DFT (r2SCAN) gives a dilute As solute in ZnTi3N2 (space group P63/mmc) an enthalpy of solution of As substituting for N of 1.82 eV, an enthalpy of solution of As substituting for N at the solubility limit of 3.61 eV and a volume change per As atom substituting for N of 13.5 Å3.